Calculated properties

According to PET-OMat-S (machine-learned potential), Ba2Ni3PdP8 (space group P-4m2) (remark: doubtful: the cell and its end members may not have kept one structure) has a mixing energy relative to BaPd₂P₄ and BaNi₂P₄ in the I4/mmm structure of 4.955 meV/atom.

According to OFR2, BaNiPdP₄ (barium nickel palladium phosphide) (space group I4̄m2) (remark: doubtful: it includes the strain energy of another functional's geometry) has a mixing energy relative to BaPd₂P₄ and BaNi₂P₄ in the I4/mmm structure of 14.73 meV/atom.